Calculated properties

compound; case; theory; remark; energy of the crystal that it was cut from relative to the bulk monoclinic (P21/c) phase [meV per cation]
a free-standing (001) film of 2 cation layers cut from non-polar orthorhombic (Pbcn) HfO2; indexed on a 4.9 × 5.7 × 5.2 Å cell, bare; one-shot HSE06 on r2SCAN+rVV10 orbitals and geometries; not checked against measurements; 65.4
slab model of the orthorhombic Pca21 Hf0.5Zr0.5O2 (001) surface (free-standing, 6 cation layers); [001] polar axis, layer-by-layer Hf/Zr ordering, H2O adsorption on both faces (1 per face per 26 Å²), faces assigned by as-cut polarity; one-shot HSE06 on r2SCAN+rVV10 orbitals and geometries; not checked against measurements; 66.7
substrate-free ZrO2 film 4 cation layers thick, cut parallel to the (111) plane of the cubic Fm-3m crystal; bare surfaces, constrained to its original symmetry; one-shot HSE06 on r2SCAN+rVV10 orbitals and geometries; not checked against measurements; 174.4